{"compound": "V_O defect in the interface region of a-Al2O3 on a-InGaZn4O7", "system": "1.0 Å into the amorphous InGaZn4O7 from interface 1, at a site bonded to 1 Al + 2 Ga + 1 Zn", "method": "r²SCAN", "remark": "one site in one model; a metastable level in HSE06; the glass itself may hold the carrier; not converged with the cell's size; the same calculation in HSE06 missed its lab check", "transition level above valence band of amorphous InGaZn4O7 (+1/0) [eV]": 1.12}
{"compound": "interstitial oxygen near the interface between amorphous HfO2 and the underlying amorphous InGaZn4O7", "system": "3.3 Å into the amorphous InGaZn4O7 from interface 1, bonded to 1 O + 2 Zn at charge 0, bonded to 1 Hf + 3 Zn at charge -2", "method": "r²SCAN", "remark": "one site in one model; a metastable level in HSE06; the glass itself may hold the carrier; includes a wider rearrangement of the stack; the defect moves or rebonds away from this site; not converged with the cell's size; its depth differs with its charge; the same calculation in HSE06 missed its lab check", "transition level above valence band of amorphous InGaZn4O7 (-1/-2) [eV]": 0.48}